r2SCAN+D3 predicts that ZrI in R-3m has a net magnetization of 0.00 μB per atom.